Calculated properties

Calculations on the SiH₃N(C(CH₃)(NCH(CH₃)₂))(CH(CH₃)₂) adsorbate on the (0001) face of cobalt with r2SCAN+rVV10//rev-vdW-DF2 (remark: the same calculation in rev-vdW-DF2 missed its lab check on binding energies; some starts fell apart, so it may be short-lived) yield a harmonic free energy of adsorption at 10 Pa (200 °C) of 0.63 eV, a harmonic free energy of adsorption at 10 Pa (300 °C) of 0.91 eV and a harmonic free energy of adsorption at 10 Pa (400 °C) of 1.18 eV.